Computed values

extra Ir atom in organosilicate glass (SiCOH), CH2 bridge fraction 25%, Fermi level at mid-gap; HSE06 on r2SCAN geometries (remark: not checked against measurements; the glass is a bond-switching model); energetically favoured charge state 0.00 e
zirconium monocarbide (#225), W_Zr center, rich limits set by the pure elements or spontaneous vacancies, ignoring other compounds; RPBE on r2SCAN geometries (remark: not checked against measurements); heat of solution of bulk tungsten at the Zr-rich limit 0.69 eV; heat of solution of bulk tungsten at the C-rich limit -0.19 eV
vacuum-separated HfO2 (011) slab containing 8 cation layers and constructed from the monoclinic structure (space group P21/c), with 3 × (O added as a peroxide) on each face per 37 Å² cell; LDA on r2SCAN+rVV10 geometries (remark: not checked against measurements); magnitude of the vacuum-level offset between the two faces 0.00 eV
wurtzite GaN (P63mc), S on N's site next to a vacancy of Ga, net spin 2 μB at charge 0 and 1 μB at charge -1; r2SCAN meta-GGA (remark: such values missed their lab check); photoluminescence linewidth at 0 K for recombination of a conduction-band electron with the defect in charge state 0 0.31 eV; free-to-bound emission linewidth at 0 K (hole capture in charge state -1) 0.31 eV
H at an interstitial site in amorphous In-Sn oxide (In:Sn = 9:1 at. ratio), 153-atom sample no. 2, Fermi level at the conduction band minimum, against ½H2; r2SCAN meta-GGA (remark: a learned potential made the glass; not checked against measurements; the trap may ionise in a larger cell); most-stable-site formation energy (charge -1, OH plus two adjacent trapped electrons) 0.84 eV
aqueous [Ag(CH2N5)2]⁻ ion, linear, singlet, ligand bound by 2 ring N; ligand, in any protonation state: 5-aminotetrazolate; ωB97M-V/SMD//B3LYP-D4 with 12 explicit outer waters; total intrinsic atomic orbital (IAO) charge on the outer waters -0.43 e
amorphous SiO2 surface carrying 4.1 × 10¹⁴ OH/cm², gain peak (mostly the C-H stretch of CH2 bonded to C and N; the lower in wavenumber of 2 such) in the infrared difference spectrum (after less before, reacting groups only, field normal to the surface, 20 cm-1 line width) of the step O-H* + SiMe3(NC4H8) → O-SiMe2(NC4H8)* + CH4, 1.5 nm² cell; r2SCAN+rVV10 (remark: such values missed their lab check in r2SCAN+rVV10; one small patch, and a learned potential made the glass; the product may have lower forms); wave number (harmonic) 2979 1/cm
initially clean α-Al2O3(1-102) surface after adsorption of 8.2 HBr molecules per nm², removal of one surface atom as H2O(g), 1.22 nm² cell; rev-vdW-DF2//r2SCAN+rVV10 (remark: not checked against measurements; a rebuilt layer, which a real surface needn't reach; an upper bound); energy cost of removal at the easiest site found, with any ligands abstracted from the surface 1.95 eV
aqueous cleavage of the Si-Sb bond of SiF3-SbH2 (a cluster model of antimony-doped silicon) by water, 3 further explicit waters, in pure water, associative path; LC-ωPBE-D3(BJ)/SMD//B3LYP-D4 (remark: this method missed its lab check; the change with temperature is unreliable); log10 k (Eyring, per bond, k in s⁻¹, 80 °C, pure water) 2.9; log10 k (Eyring, per bond, k in s⁻¹, 160 °C, pure water) 3.4
Mo5Si3 film grown by thermal ALD from successive Mo(CO)6, SiHCl3 and H2 exposures, in that order, on Si-terminated Mo5Si3(110), doses: 10 Pa for 2 s then 100 Pa for 10 s then 100 Pa for 10 s, with 5 s purges; a mean-field microkinetic model on optB88-vdW//rev-vdW-DF2 (worse than guessing on published processes) (remark: this model missed its lab check; growth from the precursor alone may be false; the model has no sink for the precursor's carbon, so any that stays limits growth; some by-products' volatility is assumed; unlimited, CVD-like growth from an endless supply of gas, off the film's composition, with solid C favoured); net Mo GPC at 300 °C 0.45 atoms/nm²; net Si GPC at 300 °C 0.029 atoms/nm²
bare Ru(0001) surface, band of the skeletal bend at CH bonded to two C and Ru (mixed with the skeletal bend at C bonded to two C and N; 2 modes per cell) at the reacting site after the step aniline → NHPh* + H* (aniline dissociates at a bond to H), 1.0 nm² cell; r2SCAN+rVV10 (remark: not checked against measurements; the product may have lower forms); per-cell infrared absorption intensity for light polarized normal to the surface 0.2 km/mol
zinc-blende gallium(III) phosphide, P_Ga center, net spin 1 μB at charge +1 and 0 μB at charge 0; HSE06 hybrid DFT (remark: one vibration describes it poorly; from an extrapolated curve; such barriers missed their lab check, and real ones can be far lower); classical barrier for hole capture at charge state 0 (configuration-coordinate diagram) 0.02 eV
reaction SiH2I2* → SiH2I* + I* on Ni-terminated δ-Ni2Si(100) (axes b < a < c) precovered with 2.9 PF3 per nm², 1.05 nm² cell; harmonic transition-state theory on rev-vdW-DF2 (remark: this method missed its lab check on clean surfaces' barriers; the layer rearranges into a higher form than its reference, and a lower one may exist; a pose with a barely broken bond is lower; an adsorbate has partly split; an adsorbed state may be short-lived; it may split as it lands); decadic logarithm of the forward rate coefficient in s⁻¹ at 200 °C 9.0; decadic logarithm of the forward rate coefficient in s⁻¹ at 300 °C 9.6; decadic logarithm of the forward rate coefficient in s⁻¹ at 400 °C 10.0
vacancy-compensated Mg-doped Hf0.5Zr0.5O2 in the antipolar Pbca structure, 6.25% Mg on cation sites, 3.12% V_O on O sites, clamped to the polar phase's (001) plane at 0% biaxial strain, in its own lowest orientation, one quasi-random Hf15Zr15Mg2O62 cell; r2SCAN+rVV10 (remark: not checked against measurements); computed electronic band gap (counting any defect levels) 4.22 eV
gas-phase ligand exchange Rh(Me-amd)(CO)2 + SiH2Cl2 → RhCl(CO)2 + SiH2ClN(C(CH3)(NCH3))(CH3), Me-amd: N,N'-dimethylacetamidinate; PBE0-D3(BJ)//ωB97X-D3(BJ) (remark: not checked against measurements); heat of reaction ΔH at 298 K 55.6 kJ/mol
bare, unpassivated (110) NiAl, C atom (bonded to 2 C and O) of intact adsorbed phenol, coverage 1.08 per nm²; RPBE ΔSCF on r2SCAN+rVV10 geometries (remark: not checked against measurements); core-level C 1s binding-energy shift (relative to C bonded to O and 2 C in gaseous phenol, after adding the adsorbate-free surface's work function) -1.04 eV
pair of (110)-oriented C11b MoSi2 crystals joined through 7 atomic (111) planes of B1-structure TaN with N termination, listed from the bottom up, matched at 3:7:3 surface cells, strained by up to 3.3%, each crystal's close-packed rows turned from the last one's by 19° then 19°; r2SCAN + Landauer transport (remark: this method missed its lab check on sharp joins of pure metals; an idealized interface; sensitive to the Fermi level; a layer is distorted or partly rebuilt; sensitive to the cell, as the crystal has few channels; tunneling, so only an order of magnitude); AR 954 fΩ m²; average probability of electron reflection 99.1 %; ballistic Landauer conductance per unit area 0.001038 ×10¹⁵ S/m²
the aqueous oxidation of the Si-Ge bond of Si(OH)F2-GeH3 (a cluster model of SiGe) by peracetic acid, 3 further explicit waters, etchant at 1 mol/L, multistep oxidation; ωB97M-V/SMD//B3LYP-D4 (remark: this method missed its lab check; the change with temperature is unreliable; ωB97M-V's barriers for Ge and SiGe are far above those from measured etch rates); maximum Gibbs energy rise from the reactants or any minimum to a later transition state at 80 °C 74.5 kJ/mol; lg(k/s⁻¹) per bond from Eyring theory at 80 °C and c(etchant) = 1 mol/L 1.8
otherwise clean (10-10)-oriented InN surface, reaction SiH3* → SiH2* + H* (decomposition of an adsorbed fragment; the group's H moves to a surface N atom that is two bonds from its site, and its Si atom bonds to a surface In atom that is three or more bonds from its site) at two bonded surface atoms (In-H and N-SiH3), 1.61 nm² cell; r2SCAN+rVV10 (remark: this method missed its lab check on barriers; other bonds change too; the product isn't quite the equation's); reverse barrier 0.91 eV
zirconium orthosilicate (#141), (F_O–N_O) defect complex, charge -1, spin 1/2, about Cs symmetry, nucleus: Zr with 7 O at 2.15 to 2.32 Å and 1 F at 2.26 Å, with the most spin; PBEsol on HSE06 geometries (remark: hardly checked against measurements for such a metal; this charge is never the stable one; much of the isotropic part may be the PAW potential's error; the isotropic part is numerically unsure by about 3 MHz; the orbital term is left out, and may be large; the isotropic part lacks core polarization); a_iso(⁹¹Zr) 93.9 MHz
carbon (#227), interstitial sodium atom at a pure-edge Lomer dislocation, Burgers vector 1/2⟨110⟩, line along ⟨110⟩, glide plane (001), core structure: 5/7 ring, one defect per 10.1 Å of line; dielectric-dependent r2SCAN hybrid on r2SCAN geometries (remark: the same calculation in r2SCAN missed its lab check in Si; the crystal between the cell's cores is strongly sheared); segregation energy from the bulk (charge state +1) to the dislocation core (charge state 0), Fermi level at mid-gap, sign chosen so that positive means attraction 10.19 eV
an N vacancy near the interface of Al2SiO5 on GaN(0001), 1.5 Å into the GaN from interface 1, the Ga face, (0001), of GaN against Al2SiO5, at a site bonded to 4 Ga; HSE06 hybrid DFT (remark: one site in one model; this method missed its lab check); Fermi-contact term A_iso for Ga-69, atom of highest spin density, q = 0 1238.0 MHz
reaction Al(C2H5)2(EtCp)* → Al(C2H5)(EtCp)* + C2H5* on Al-terminated Ni2Al3(10-11); rev-vdW-DF2 (remark: this method missed its lab check); Ea,app (from the gas-phase reactant) -1.37 eV
Si(111) with adsorbed H covering the rest of the surface, band of the bend of SiH bonded to three Si (4 modes per cell) beside the reacting site before the step B2H6(g) → BH3* + BH3(g) (at two neighbouring top atoms (bare Si and bare Si)), 1.2 nm² cell; r2SCAN+rVV10 (remark: not checked against measurements); per-cell infrared absorption intensity for light polarized normal to the surface 0.0 km/mol
the first intermediate in the aqueous cleavage of the Si-O bond of Si(OSiH3)(OH)2-OSiH3 (a cluster model of SiO2) by water, 2 further explicit waters, in pure water, associative path; at this point: adduct; ωB97M-V/SMD//B3LYP-D4; Wiberg bond index of the Si–O bond to the leaving group 0.68; IAO partial charge of the central Si 1.89 e; IAO atomic charge on the departing O atom -1.02 e
cubic TaN(100) + 15.6 F/nm² (adsorbed on the bare surface), removal of one surface atom as TaF(g), 0.77 nm² cell; RPBE//r2SCAN+rVV10 (remark: not checked against measurements; a rebuilt layer, which a real surface needn't reach; an upper bound; r2SCAN+rVV10's magnetism here may be an artefact; the slab may be too thin; the starting surface has a lower form); energy cost of removal at the easiest site found, with any ligands abstracted from the surface 6.68 eV
RuCp2 adsorbed on hydroxylated monoclinic ZrO2(-111), with 2.3 terminal OH, 2.3 bridging OH and 2.3 H2O per nm², coverage 0.75 per nm², intact; rev-vdW-DF2//r2SCAN+rVV10 (remark: not checked against measurements); E_slab+ads − E_slab − E_ads,free -0.62 eV
alpha-germanium, Ti_i center, at the measured lattice, charge +2, spin 1, about C3v symmetry, nucleus: Ge with 4 Ge at 2.44 to 2.57 Å and 1 Ti at 2.58 Å, 2.58 Å from the atom with the most spin, mean of 3 alike; DD-PBE0 on HSE06 geometries; site spin magnetisation (Voronoi-cell integration) 0.020 electrons
AbC AcB-stacked antiparallel bilayer MgCl2, sites lettered from the bottom, anions in capitals; HSE06 on r2SCAN+rVV10 geometries (remark: not checked against measurements; the conduction edge is a shallow state that may depend on the vacuum's width); computed electronic band gap 7.35 eV
2H-aluminum nitride, (Ca_Al–H_i) defect complex, net spin 1 μB at charge -1 and 0 μB at charge -2; r2SCAN meta-GGA (remark: one charge is never the lowest (negative U); the pair isn't bound at some charges; from an extrapolated curve; such barriers missed their lab check, and real ones can be far lower); classical barrier for hole capture at charge state -2 (configuration-coordinate diagram) 0.89 eV
amorphous In-Ga-Zn oxide (In:Ga:Zn = 5:1:6), Ga atom (neighbours O at 1.82, 1.87 and 1.92 Å; H at 1.62 Å; nearest metal In at 2.96 Å; 1.62 Å from the defect) at an O vacancy holding one H (charge +1; as H on metal; the missing O was bonded to 3 In and 1 Ga; nearest metals Ga at 1.7 Å, In at 2.4 Å, In at 2.4 Å, In at 2.8 Å and Zn at 3.5 Å); LAK on r2SCAN geometries (remark: such values missed their lab check; a learned potential made the glass); C_Q(⁷¹Ga) 18.1 MHz; electric field gradient asymmetry parameter 0.76
tantalum phosphide (#109), suspended (001)-oriented film, 0.57 nm in thickness,, 4 atomic layers, unlike faces with the top one Ta-terminated, with 9 H atoms/nm² adsorbed in an ordered layer on the top face, 300 K, current along the less conductive in-plane <100> axis; RPBE on rescaled r2SCAN geometries (remark: not checked against measurements; the relaxation wasn't fully converged; functionals differ widely on its moments; another spin state competes); Sharvin conductance per unit width 3.30 G₀/nm; specific ballistic conductance Gb/A 0.445 ×10¹⁵ S/m²; ballistic conductance per unit area relative to bulk 8.83; ratio of electrical conductivity to that of the bulk for a common constant relaxation time 4.86; ballistic conductance relative to the clean film along the same crystal direction 0.667